When tetragonal Mg3Pt2Au (P4/mmm) is calculated with PBEsol, the volume per atom is 16.0 A^3/atom.

When HfPtS2Se2 (C2/m) is calculated with rVV10, the volume per atom is 22.6 A^3/atom.